Task: estimate the HISS result for InCoGaF6 [C2].
Answer: calculated band gap 5.22 eV